Simulation summary

1. β-Si3N4(0001) with 6.0 Cl and 6.0 NH per nm², etch step (*N)2(*NH)SiCl + H2O(g) → (*N)2SiCl(OH)···*NH2 (H2O adding across the Si-N back bond (to *NH)), 1.50 nm² cell: HSE06-D3(BJ)//r2SCAN+rVV10 with a ωB97M-V cluster correction (remark: r2SCAN+rVV10 missed its lab check on barriers) activation barrier (from the adsorbed state) 1.85 eV, transition-state energy (relative to the separated reactants) 1.69 eV
2. bare GaP(110), etch step HF(g) → F (on 1 Ga) + H (on 1 P) (HF splitting its H-F bond, starting over Ga and P), 1.25 nm² cell: rev-vdW-DF2//r2SCAN+rVV10 (remark: not checked against measurements) activation barrier (from the adsorbed state) 0.13 eV, transition-state energy (relative to the separated reactants) -0.43 eV, reverse barrier 0.46 eV
3. InN (10-10) surface, otherwise clean, reaction H2O(g) + CH3* → OH* + CH4(g) (exchange with a surface group; the molecule's H atom bonds to the surface group's C atom, and the rest of the molecule stays on the surface) at a surface In atom, H adsorbed on a neighbouring N atom, 1.61 nm² slab cell: r2SCAN+rVV10 (remark: not checked against measurements) activation barrier (from the adsorbed state) 0.83 eV, transition-state energy (relative to the separated reactants) -0.09 eV, reverse barrier (from the adsorbed products) 0.96 eV
4. hydrogen-passivated Ge(100)-2×1 surface with one hydrogen atom on each dimer atom, etch step (*Ge)GeI3 → *GeI + GeI2(g) (GeI2 leaving; once the site has reacted with 2 HI), 1.28 nm² surface cell: RPBE//r2SCAN+rVV10 (remark: r2SCAN+rVV10 missed its lab check on barriers) activation barrier 0.48 eV, overall barrier (largest rise from any state to a later one, desorption included) 0.48 eV
5. hydrogen-passivated Si(100)-2×1 surface with one hydrogen atom on each dimer atom, etch step (*Si)2(*SiH)Si• + CHF3(g) → (*Si)2(*SiH)SiF + CHF2(g) (the dangling bond taking F from CHF3), 1.18 nm² surface cell: RPBE//r2SCAN+rVV10 (remark: r2SCAN+rVV10 missed its lab check on barriers; semilocal DFT tends to lower or remove radicals' barriers) activation barrier (from the adsorbed state) 1.00 eV, transition-state energy (relative to the separated reactants) 1.17 eV, reverse barrier (from the adsorbed products) 1.31 eV, overall barrier (largest rise from any state to a later one, desorption included) 1.17 eV
6. hydroxylated α-Al2O3(0001) surface bearing 15.3 bridging OH per nm², reaction O-H* + (O)2Zr(NMe2)2* → (O)3Zr(NMe2)* + HNMe2 (later ligand exchange; following O-H* + Zr(NMe2)4 → O-Zr(NMe2)3* + HNMe2 and then O-H* + O-Zr(NMe2)3* → (O)2Zr(NMe2)2* + HNMe2; the grafted Zr is bonded to two O and one OH of the surface), 1.37 nm² supercell: RPBE//r2SCAN+rVV10 (remark: r2SCAN+rVV10 missed its lab check on barriers) activation barrier 0.09 eV, reverse barrier (from the adsorbed products) 0.98 eV, overall barrier (largest rise from any state to a later one, desorption included) 0.09 eV
7. Si0.5Ge0.5(100)-(2×1):Cl (one Cl per dimer atom), etch step (*Si)2(*SiCl)GeCl + HCl(g) → (*Si)(*SiCl)GeCl2 + *SiH (HCl breaking the Ge-Si back bond), at the germanium atom that originally has one 2.16 Å Ge-Cl bond and 2.40, 2.41 and 2.46 Å Ge-Si bonds, losing the 2.41 Å bond, 1.22 nm² per cell: HSE06-D3(BJ)//r2SCAN+rVV10 with a ωB97M-V cluster correction (remark: r2SCAN+rVV10 missed its lab check on barriers; a lower path may exist; one random arrangement of the alloy) activation barrier (from the adsorbed state) 2.28 eV, transition-state energy (relative to the separated reactants) 2.13 eV, reverse barrier 1.83 eV, overall barrier (largest rise from any state to a later one) 2.28 eV
8. (101) α-cristobalite SiO2 bearing 4.9 NH2 groups per nm², etch step (*O)3Si(OH) + H2O(g) → (*O)2Si(OH)2 + *OH (H2O breaking the Si-O back bond, with a neighbouring group of the surface as the proton's relay), 1.63 nm² surface cell: r2SCAN+rVV10 (remark: this method missed its lab check on barriers; a higher saddle may lie on the way; the surface is metastable, as it has a lower form) activation barrier (from the adsorbed state) 1.72 eV, transition-state energy (relative to the separated reactants) 1.14 eV, reverse barrier 1.21 eV
9. H-covered AlN(0001)-2×2 with N adatoms, reaction CH3(g) + H* → CH4(g) (abstraction by a radical) at a surface N adatom, 1.00 nm² cell: rev-vdW-DF2//r2SCAN+rVV10 (remark: r2SCAN+rVV10 missed its lab check on barriers; a higher saddle may lie on the way; an electron probably moves on adsorption; the barrier may be largely the molecule's release from another site; the surface has already gained unpaired spins) activation barrier (from the adsorbed state) 0.95 eV
10. surface-fluorinated monoclinic HfO2(-111) (F coverage: 18.3 atoms/nm²), ligand transfer F* + SnCl4 → Cl* + SnFCl3, which hands Cl to a top Hf atom (originally bonded to 5 F and 3 O), 1.31 nm² surface cell: r2SCAN+rVV10 (remark: this method missed its lab check on barriers; a higher saddle may lie on the way; a lower path may exist; the saddle may be that of another motion; the starting site has a lower form; the surface is metastable, as it has a lower form) activation barrier (from the adsorbed state) 0.77 eV, transition-state energy (relative to the separated reactants) 0.22 eV, reverse barrier (from the adsorbed products) 0.73 eV
11. bare β-Ga2O3(010), etch step CF3I(g) → CF3 (on 1 O) + I (on 2 Ga), with the surface's Ga-O formed, and Ga-O and Ga-O parted (CF3I breaking its C-I bond), 1.37 nm² cell: RPBE//r2SCAN+rVV10 (remark: not checked against measurements; the surface is metastable, as it has a lower form) activation barrier (from the adsorbed state) 1.71 eV, transition-state energy (relative to the separated reactants) 1.56 eV, reverse barrier 4.02 eV
12. InF3 (01-12), ligand transfer F* + SOCl2 → Cl* + SOFCl, which hands Cl to a top In atom (originally bonded to 6 F), 1.17 nm² surface cell: HSE06-D3(BJ)//r2SCAN+rVV10 (remark: r2SCAN+rVV10 missed its lab check on barriers; the barrier may be largely the molecule's release from another site) activation barrier (from the adsorbed state) 0.67 eV, transition-state energy (relative to the separated reactants) 0.07 eV, reverse barrier (from the adsorbed products) 0.63 eV, overall barrier (largest rise from any state to a later one, desorption included) 0.67 eV
13. clean GaAs(110) surface, reaction AsH3(g) → AsH2* + H* (dissociative adsorption; AsH2 goes to the Ga atom and H to the Bi atom) at two bonded surface atoms (bare Ga and bare Bi), 1.35 nm² surface cell: RPBE//r2SCAN+rVV10 (remark: r2SCAN+rVV10 missed its lab check on barriers) activation barrier (from the adsorbed state) 0.97 eV, transition-state energy (relative to the separated reactants) 0.96 eV, reverse barrier 0.46 eV
14. clean GaAs(001)-c(4×4)β, reaction NH3(g) → NH2* + H* (dissociative adsorption) at the two atoms of one dimer (bare As and bare As), the dimer is the middle one of its block, 1.28 nm² cell: r2SCAN+rVV10 (remark: this method missed its lab check on barriers) activation barrier (from the adsorbed state) 2.35 eV, transition-state energy (relative to the separated reactants) 2.05 eV
15. amorphous HfF4 model, ligand transfer F* + Ga(CH3)3 → CH3* + GaF(CH3)2, which hands CH3 to a top Hf atom (originally bonded to 6 F), 1.39 nm² surface cell: rev-vdW-DF2//r2SCAN+rVV10 (remark: r2SCAN+rVV10 missed its lab check on barriers; a higher saddle may lie on the way; one site of one small amorphous model) activation barrier (from the adsorbed state) 0.04 eV, transition-state energy (relative to the separated reactants) -0.66 eV, reverse barrier (from the adsorbed products) 0.04 eV
16. RuAl(110) with 4.0 F per nm² on its terrace, etch step *RuF3 + *F → RuF4(g) (the Ru is an adatom, and takes F from the terrace), 1.00 nm² cell: RPBE//r2SCAN+rVV10 (remark: not checked against measurements; its electronic state is in doubt; r2SCAN+rVV10's magnetism here may be an artefact) activation barrier 1.14 eV, reverse barrier (from an intermediate) 0.10 eV
17. amorphous GeSe2, reaction Ge-Se + HBr → Ge-Br + H-Se of one molecule with one Ge-Se bond, at one 2.39 Å bond picked for a low transition state, with the attacked Ge bonded to 4 Se, and the leaving Se to 2 Ge at an angle of 103° to the bond: r2SCAN+rVV10 (remark: barely checked against measurements; a learned potential made the glass; probably about 0.2 eV too low, to judge by coupled cluster on molecules; the highest of 3 saddles; a higher saddle may lie on the way) activation barrier (from the molecule's lowest state beside the bond) 0.52 eV
18. clean GaSb(110) surface, etch step (*Sb)2(*SbBr)GaBr → the surface without it + GaBr(g) (GaBr leaving; once the site has reacted with 1 Br2), 1.58 nm² surface cell: rev-vdW-DF2//r2SCAN+rVV10 (remark: not checked against measurements; it's only for a move to another site; the saddle may be that of another motion) activation barrier 1.27 eV, reverse barrier (from the adsorbed products) 0.67 eV, overall barrier (largest rise from any state to a later one, desorption included) 1.43 eV
19. hydroxylated bixbyite In2O3 (111) bearing 3.4 bridging OH/nm², reaction O-H* + SiCl4 → O-SiCl3* + HCl (first ligand exchange), 1.78 nm² supercell: rev-vdW-DF2//r2SCAN+rVV10 (remark: r2SCAN+rVV10 missed its lab check on barriers; a barrierless path may exist; a higher saddle may lie on the way; the saddle covers only a later part of the step) activation barrier (from the start of the path) 0.04 eV, transition-state energy (relative to the separated reactants) -1.18 eV, overall barrier (largest rise from any state to a later one, desorption included) 0.32 eV
20. surface-fluorinated monoclinic ZrO2(-111) (F coverage: 18.0 atoms/nm²), ligand transfer F* + AlCl2(CH3) → Cl* + AlFCl(CH3), which hands Cl to a top Zr atom (originally bonded to 5 F and 3 O), 1.33 nm² surface cell: ωB97M-V//r2SCAN+rVV10 (remark: r2SCAN+rVV10 missed its lab check on barriers; a higher saddle may lie on the way; the barrier may be largely the molecule's release from another site; the starting site has a lower form; the surface is metastable, as it has a lower form) activation barrier (from the adsorbed state) 0.54 eV, transition-state energy (relative to the separated reactants) -0.91 eV, reverse barrier (from the adsorbed products) 0.55 eV
21. bare InP(111)A-(2×2), reaction Ga(C2H5)3(g) → Ga(C2H5)2* + C2H5* (dissociative adsorption; Ga(C2H5)2 goes to the P atom and C2H5 to the In atom) at two bonded surface atoms (bare In and bare P), 1.80 nm² surface cell: rev-vdW-DF2//r2SCAN+rVV10 (remark: r2SCAN+rVV10 missed its lab check on barriers) activation barrier (from the adsorbed state) 0.16 eV, transition-state energy (relative to the separated reactants) -0.63 eV, reverse barrier 0.68 eV, overall barrier (largest rise from any state to a later one) 0.16 eV
22. otherwise H-passivated C(111) diamond surface, reaction H(g) + F* → HF(g) (abstraction by a radical) at a surface C atom, H adsorbed on a neighbouring C atom, 0.88 nm² slab cell: rev-vdW-DF2//r2SCAN+rVV10 (remark: r2SCAN+rVV10 missed its lab check on barriers) activation barrier (from the adsorbed state) 0.52 eV, transition-state energy (relative to the separated reactants) 0.48 eV, reverse barrier (from the adsorbed products) 1.44 eV, overall barrier (largest rise from any state to a later one, desorption included) 0.52 eV
23. amorphous-phase Ta2O5, reaction Ta-O + CH3OH → Ta-OCH3 + H-O of one molecule with one Ta-O bond, scission of a representative 2.03 Å bond, with 6 O around the attacked tantalum and 3 Ta around the leaving oxygen, whose other bonds lie 130° and 135° from it: PBE0-D3(BJ) on r2SCAN+rVV10 geometries (remark: barely checked against measurements; a learned potential made the glass; other bonds change too; probably about 0.2 eV too low, to judge by coupled cluster on molecules; the search is unsure in glasses with a metal; includes the molecule's move from another atom, where it may react more easily; the attacked bond doesn't fully break) activation barrier (from the molecule's lowest state beside the bond) 1.89 eV
24. hydroxylated hexagonal La2O3(0001), with 10.0 OH per nm², reaction O-La(C5H5)2* + H2O → O-La(C5H5)(OH)* + CpH (co-reactant's ligand exchange; following O-H* + LaCp3 → O-La(C5H5)2* + CpH; the grafted La is bonded to one O and two OH of the surface), 1.20 nm² cell: ωB97M-V//r2SCAN+rVV10 (remark: r2SCAN+rVV10 missed its lab check on barriers; the barrier may be largely the molecule's release from another site; the reference surface relaxed to a lower form; the surface rearranged as it relaxed) activation barrier (from the adsorbed state) 1.12 eV, transition-state energy (relative to the separated reactants) 0.18 eV, reverse barrier (from the adsorbed products) 0.56 eV, overall barrier (largest rise from any state to a later one, desorption included) 1.21 eV
25. (-111) surface of β-ZrF4, ligand transfer F* + SiCl3(CH3) → Cl* + SiFCl2(CH3), which hands Cl to a top Zr atom (originally bonded to 6 F), 1.80 nm² surface cell: RPBE//r2SCAN+rVV10 (remark: r2SCAN+rVV10 missed its lab check on barriers) activation barrier (from the adsorbed state) 0.81 eV, transition-state energy (relative to the separated reactants) 1.31 eV, reverse barrier (from the adsorbed products) 1.05 eV, overall barrier (largest rise from any state to a later one, desorption included) 1.31 eV
26. borosilicate glass with a 4:15 molar ratio of boron to silicon (model composition Si30B8O72), reaction Si-O + NH3 → Si-NH2 + H-O of one molecule with one Si-O bond, mean value for 3 representative bonds: PBE0-D3(BJ) on r2SCAN+rVV10 geometries (remark: barely checked against measurements; the glass is a bond-switching model; probably about 0.2 eV too low, to judge by coupled cluster on molecules; at some sites it includes the molecule's move from another atom, where it may react more easily) activation barrier (from the molecule's lowest state beside the bond) 2.07 eV
27. LaF3 (0001), ligand transfer F* + SiFCl3 → Cl* + SiF2Cl2, which hands Cl to a top La atom (originally bonded to 9 F), 1.33 nm² surface cell: r2SCAN+rVV10 (remark: this method missed its lab check on barriers; a lower path may exist; other bonds change too) activation barrier (from the adsorbed state) 0.44 eV, transition-state energy (relative to the separated reactants) -0.34 eV, reverse barrier (from the adsorbed products) 0.84 eV